an extra O atom in amorphous Ta50N32O18, mean over cells
functional: r2SCAN meta-GGA
remark: not checked against measurements; the glass itself settled at a site, which makes this unsure; a most stable site has a host atom moved to another place, and a lower one may have been missed; the chain of hops may not join up in DFT; exchange with the host's own atoms wasn't searched, and may be easier; a learned potential made the glass
zero-point correction to the activation energy of diffusion: -0.02 eV

an extra C atom in amorphous TiN, mean over cells
functional: r2SCAN meta-GGA
remark: not checked against measurements; a site's energy may be too low, if the glass itself settled; a most stable site has a host atom moved to another place, and a lower one may have been missed; leaves out a cell with no converged saddle; a learned potential made the glass
zero-point correction to the activation energy of diffusion: -0.01 eV

one sulfur atom introduced into the amorphous TiSi structure, mean over cells
functional: r2SCAN meta-GGA
remark: not checked against measurements; a site's energy may be too low, if the glass itself settled; a most stable site has a host atom moved to another place, and a lower one may have been missed; one hop may have a higher saddle; an unconverged hop may be higher; a learned potential made the glass
zero-point correction to the activation energy of diffusion: -0.01 eV